DFT results

## amorphous In-Zn oxide (In:Zn = 1:2), Zn atom (bonded to 4 O; 2.83 Å from the defect) at interstitial H (charge -1; as H on metal; nearest metals Zn at 1.5 Å, In at 2.2 Å, Zn at 2.5 Å, In at 2.6 Å and Zn at 2.8 Å)
r²SCAN results
remark: not checked against measurements; a learned potential made the glass; usually not the lowest form at this charge; includes a lasting rearrangement of the glass; without the cell's charged background, about 0.2 eV higher per unit of positive charge; with the core hole its sign may differ
initial-state Zn 1s core-level binding energy shift relative to the Zn average in the defect-free film: 0.25 eV
defect-induced initial-state shift in the Zn 1s binding energy of the same atom: -0.17 eV

## an isolated pair of neutral Ti and Ag atoms, lowest electronic state found, relative to the separate atoms
scalar-relativistic MP2 results
remark: not checked against measurements
interaction potential at an internuclear distance of 0.7 Å: 558.2 eV
interaction potential at an internuclear distance of 0.8 Å: 325.3 eV
interaction potential at an internuclear distance of 0.9 Å: 198.0 eV
interaction potential at an internuclear distance of 1 Å: 124.4 eV
interaction potential at an internuclear distance of 1.1 Å: 79.47 eV
interaction potential at an internuclear distance of 1.2 Å: 51.02 eV

## amorphous InGaZnO4, Zn atom (neighbours O at 1.92, 1.94, 1.96 and 2.15 Å; nearest metal In at 2.88 Å; 3.4 Å from the defect) at an O vacancy (charge +2; the missing O was bonded to 2 Ga and 1 Zn; nearest metals Zn at 1.8 Å, Ga at 2.2 Å, Ga at 2.3 Å, Zn at 2.9 Å and Zn at 3.4 Å)
r²SCAN results
remark: not checked against measurements; a learned potential made the glass; without the cell's charged background, about 0.2 eV higher per unit of positive charge; with the core hole its sign may differ
initial-state Zn 1s core-level binding energy shift relative to the Zn average in the defect-free film: -0.03 eV
defect-induced initial-state shift in the Zn 1s binding energy of the same atom: -0.83 eV

## clean Co(0001), ordered monolayer of the sulfonic acid C12H26O3S (R-SO3H → RSO3* + ½ H2, R = dodecyl)
optB88-vdW on rev-vdW-DF2 geometries results
remark: not checked against measurements; a small difference, which magnifies errors
energy change per molecule added on taking the packing density from 3.17 to 3.81 per nm² (negative if energy is released): -2.9 eV
energy change per molecule added on taking the packing density from 3.81 to 4.76 per nm² (negative if energy is released): -3.0 eV

## La,F-codoped monoclinic Hf0.5Zr0.5O2 (P21/c) with La on 6.25% of cation sites and F on 3.12% of anion sites, stress-free, Hf15Zr15La2O62F2 SQS supercell, one configuration
HSE results
tr(ε^S)/3 (static, relative): 19.2
lowest principal static dielectric constant at constant strain: 16.3
middle eigenvalue of the static dielectric tensor at fixed strain: 19.6
highest principal component of the static clamped-strain permittivity: 21.7

## wurtzite AlN with Zn on 12.5% of the cation sites and Zr on 12.5% of the cation sites, stress-free, one quasi-random Al36Zn6Zr6N48 cell
r²SCAN+rVV10 results
remark: this method missed its lab check
kt2 (electromechanical coupling): 12.2 %

## Al1 N1 Ti2 (space group P63/mmc, hexagonal), at the r2SCAN equilibrium geometry
r²SCAN + Boltzmann transport with a constant mean free path results
remark: this method missed its lab check; the bands' parts of the mean Hall coefficient nearly cancel, so unequal scattering could change even its sign
apparent carrier concentration from the magnitude of the mean Hall coefficient at 295 K: 6.55 ×10²² cm⁻³
ratio of Hall mobility to mean free path (in nm) at 295 K: 0.692 cm²/(V s)

## AlEt3 adsorbed on Si(110), with one H on each top Si atom, associative (non-dissociative) adsorption at 0.80 nm⁻²
r²SCAN+rVV10 results
adsorption-induced deformation energy of the surface: 0.01 eV
E(adsorbate in adsorbed geometry) − E(relaxed free adsorbate): 0.05 eV
ΔE_int of the deformed adsorbate and slab: -0.65 eV
nonlocal correlation contribution to the adsorption energy (dispersion): -0.40 eV

## amorphous In-Ga-Zn-O (In:Ga:Zn = 4:2:3), Zn atom (with a share of the trapped electrons; neighbours O at 1.96, 2.02 and 2.04 Å; nearest metal In at 2.63 Å; 2.3 Å from the defect) at interstitial H (charge -1; as a hydroxyl; nearest metals Zn at 2.3 Å, Zn at 2.3 Å, Zn at 2.5 Å, In at 2.7 Å and In at 3.1 Å)
r²SCAN results
remark: a learned potential made the glass; it may ionize in a larger cell; metals trap two of the electrons, and in HSE06 such forms are almost never as stable as charge +1
change in s-orbital occupation in the atomic sphere relative to the same atom in the defect-free structure: 0.09

## Cl_Se point defect in unsupported puckered 2D SnSe
HSE results
remark: such sites, shapes and spins missed their lab check
overall spin moment when the charge is +1: 0.0 μ_B
d(Cl–Sn) to the nearest neighbour at q = +1: 2.58 Å
Q_B(Cl) at q = +1: -0.72 e
overall spin moment when the charge is -1: 0.0 μ_B
d(Cl–Sn) to the nearest neighbour at q = -1: 2.54 Å
Q_B(Cl) at q = -1: -0.72 e

## diamond-cubic Ge, Ba_{Ge}, best-case growth conditions for incorporation, μ_Ba = -1.87 eV and μ_Ge = 0 eV with the elemental standard states as zero
r²SCAN with HSE06 band edges results
remark: an unsure finite-size correction; not converged with the cell's size; not checked against measurements
formation energy E_f of the defect with charge 0 for a Fermi level at the top of the valence band: 4.16 eV
formation energy E_f of the defect with charge -1 for a Fermi level at the top of the valence band: 4.52 eV
formation energy E_f of the defect with charge -2 for a Fermi level at the top of the valence band: 5.06 eV
formation energy with the Fermi level at midgap: 4.14 eV

## clean W(110), reaction HfI4 → HfI3* + I* at a full inhibitor layer of acetic acid (bound by AcOH → C2H3O2* + ½ H2; 7.4 per nm²), supercell area 1.48 nm², p_gas = 10 Pa
transition-state theory on optB88-vdW//r²SCAN+rVV10 results
remark: not checked against measurements; from a constrained structure, not a true saddle; the final products' energy is unknown; with estimated vibrations
log10(net TOF / s⁻¹) at 150 °C, without competing reactions: -48.8
log10(net TOF / s⁻¹) at 250 °C, without competing reactions: -39.9
log10(net TOF / s⁻¹) at 350 °C, without competing reactions: -33.8

## bare C54-TiSi2(001), surface Si atom (bonded to 2 Si and 4 Ti, and to B of the adsorbate; 0.1 Å above the adsorbate-free surface's top heavy atom) beside reacted B2H6 (rearranged), coverage 0.64 per nm²
PBEsol ΔSCF on r²SCAN+rVV10 geometries results
remark: its lab check passed, but had no case like this; the thin slab distorts; the surface is metastable, as it has a lower form; other products may be lower
binding energy E_b of the silicon 2p3/2 level with respect to the Fermi energy after calibration to one experimental line: 99.19 eV
Si 2p3/2 relative binding energy (substrate line set to zero): 0.03 eV

## dissociative electron attachment to gas-phase WHCl5 yielding WHCl4⁻ + Cl
r²SCAN-D4//ωB97X-D3(BJ) results
remark: not checked against measurements
thermochemical threshold at 0 K: -0.48 eV

## adsorbed CH3 on Si-terminated tetragonal MoSi2(112)
r²SCAN+rVV10//rev-vdW-DF2 results
remark: the same calculation in rev-vdW-DF2 missed its lab check
binding energy to the surface (negative if bound): -2.80 eV
formation energy referenced to gas-phase CH4 and H2: -0.45 eV

## gaseous TiI3, name: titanium triiodide
ωB97X-D3(BJ) results
harmonic vibrational wavenumber (mode 1 of 6, in increasing order): 43 cm-1
harmonic vibrational wavenumber (mode 2 of 6, in increasing order): 45 cm-1
harmonic vibrational wavenumber (mode 3 of 6, in increasing order): 60 cm-1
harmonic vibrational wavenumber (mode 4 of 6, in increasing order): 169 cm-1
harmonic vibrational wavenumber (mode 5 of 6, in increasing order): 365 cm-1
harmonic vibrational wavenumber (mode 6 of 6, in increasing order): 366 cm-1

## amorphous Al2O3 with 7.2 OH per nm², reaction BCl3 → BCl2* + Cl*, 1.11 nm² cell
rev-vdW-DF2//r²SCAN+rVV10 results
remark: r2SCAN+rVV10 missed its lab check on barriers; one patch of a glass that a learned potential made; other bonds change too; the slab has a lower form
apparent barrier (transition state vs. separated reactants): -1.20 eV

## CCHCH(O)CHCC on the (10-11) surface of ruthenium
rev-vdW-DF2 results
net Bader charge of the adsorbate: -1.75 e
ΔΦ upon adsorption (1 adsorbate per 0.93 nm²): -0.60 eV
maximum harmonic vibrational wavenumber of the adsorbate: 3026 cm-1

## nitrided SiO2 on the (0001) and (000-1) faces of 4H-SiC, interstitial H (charge +1; 4.5 Å into the 4H-SiC from the interface at the Si face (0001) of 4H-SiC; nearest its centre are H at 0.0 Å, C at 1.1 Å and Si at 1.8 Å) in a stack
PBEsol on HSE06 geometries results
remark: atoms' shifts narrowly missed their lab check; one small model of the interface
defect-induced initial-state ΔE_B(C 1s) for one atom at a distance of 1.1 Å from the defect center: 1.48 eV
defect-induced initial-state ΔE_B(Si 2p) for one atom at a distance of 1.8 Å from the defect center: 1.08 eV
defect-induced initial-state ΔE_B(Si 2p) for one atom at a distance of 1.9 Å from the defect center: 0.77 eV
defect-induced initial-state ΔE_B(C 1s) for one atom at a distance of 2.2 Å from the defect center: 0.64 eV
defect-induced initial-state ΔE_B(C 1s) for one atom at a distance of 2.3 Å from the defect center: 0.54 eV
defect-induced initial-state ΔE_B(Si 2p) for one atom at a distance of 2.4 Å from the defect center: 0.47 eV

## Si2H6 on dehydrated amorphous SiO2 with strained, exposed Si and 1.4 free OH/nm², associative (non-dissociative) adsorption at 0.69 nm⁻²
r²SCAN+rVV10 results
remark: one small patch, and a learned potential made the glass; the surface is metastable, as it has a lower form; at best metastable, as a reacted form is lower in r2SCAN+rVV10
adsorption-induced deformation energy of the surface: 0.01 eV
E(adsorbate in adsorbed geometry) − E(relaxed free adsorbate): 0.01 eV
ΔE_int of the deformed adsorbate and slab: -0.52 eV
nonlocal correlation contribution to the adsorption energy (dispersion): -0.31 eV

## gas-phase reaction Co(acac)2 → Co(acac) + acac, acac: acetylacetonate
r²SCAN+rVV10//PBE0-D3(BJ) results
remark: not checked against measurements
reaction enthalpy at 298 K: 437.6 kJ/mol

## dissociative attachment process e + MoO2Cl(NH2) → Cl⁻ + MoO2(NH2) in the gas phase
r²SCAN-D4//ωB97X-D3(BJ) results
remark: not checked against measurements
thermochemical threshold at 0 K: 0.86 eV

## single gas-phase pair of neutral F and In atoms, lowest electronic state found, relative to the separated-atom limit
scalar-relativistic r²SCAN results
remark: not checked against measurements
interaction potential at an internuclear distance of 1.1 Å: 42.79 eV
interaction potential at an internuclear distance of 1.2 Å: 23.88 eV
interaction potential at an internuclear distance of 1.3 Å: 11.86 eV
interaction potential at an internuclear distance of 1.4 Å: 4.395 eV
interaction potential at an internuclear distance of 1.5 Å: -0.145 eV
interaction potential at an internuclear distance of 1.6 Å: -2.835 eV

## tungsten cluster containing 6 atoms, supported on molybdenum(110), lowest-energy geometry found, no chemical reaction with the support
r²SCAN+rVV10 results
remark: this method missed its lab check
energy gain per atom on clustering of isolated adatoms (positive if clustering is favorable): 0.71 eV
energy cost of splitting off one atom as an isolated adatom: 1.36 eV
formation energy per atom relative to the bulk metal: 1.14 eV
binding energy per atom relative to free atoms (positive = bound): 7.21 eV
splitting energy into 4-atom + 2-atom adsorbed clusters: 1.42 eV
splitting energy into 3-atom + 3-atom adsorbed clusters: 2.04 eV